Calculated properties

| formula | symmetry | case | functional | result |
|---|---|---|---|---|
| CaLa3Pt2Si2 | P1 | - | r2SCAN+rVV10 | near-Fermi-level density of states (DOS, window half-width ≈ 0.4 eV) 0.695 states/eV per atom |
| PPtTb | F-43m | - | PET-OMat-S (machine-learned potential) | lowest zone-centre optic mode frequency (negative when imaginary) 118.8 cm⁻¹ |
| KLuO2 | P63/mmc | at a pressure of 10 GPa | PBEsol0 | computed E_gap 6.32 eV |
| As2Mg2O7 | C2/m | at the lattice parameters of Mg2Ta2O7 | PBEsol | lowest photon energy hν with α ≥ 10 μm⁻¹ 3.676 eV; 589 nm reflectivity 10.84 %; refractive index at 589 nm 1.982; k (589 nm) 0.001; refractive index at 193 nm 1.823; k (193 nm) 0.298 |
| Ag2Cr2SnS6 | C2/m | C2/m order with 33% unlike pairs | PBEsol | near-Fermi-level density of states (DOS, window half-width ≈ 0.4 eV) 0.256 states/eV per atom; spin polarization near EF 57.98 %; highest spin magnetic moment among all atomic sites 2.813 Bohr magnetons |
| GeMg6O8 | Fm-3m | +1.6% biaxial strain parallel to (001), zero out-of-plane strain | r2SCAN+rVV10 | average electron effective mass 0.36 m0 |
| Ga4In2S5Se | Cm | - | r2SCAN+D3(BJ) | harmonic average of the effective mass of holes over crystal directions 0.403 m0 |
| Rb2O | Pnma | - | r²SCAN | isotropic shear modulus μ (Hill approximation) 10.59 GPa; Hill Young's modulus EH 27.78 GPa; Hill-averaged Poisson ratio 0.311; longitudinal sound velocity vl (polycrystalline) 2.987 km s⁻¹; polycrystalline shear wave velocity 1.563 km s⁻¹ |